compound & space group & case & theory & remark & result \\
\hline
amorphous RuSi & - & melt-quenched & PBEsol & a learned potential made the glass & typical nearest-neighbor distance r$_{NN}$ among Ru atoms 2.78 Å; typical distance from Ru to its nearest Si neighbor 2.35 Å; typical nearest-neighbor distance r$_{NN}$ among Si atoms 2.56 Å \\
RuAl & Pm-3m & randomly placed Al atoms on Ru sites, 11.8 per 100 lattice sites, or 24% of the Ru sites & PBEsol & - & typical spacing from one ruthenium atom to the closest other ruthenium atom 3.00 Å; typical nearest-neighbor distance from Ru to Al 2.50 Å; typical spacing from one aluminum atom to the closest other aluminum atom 2.66 Å \\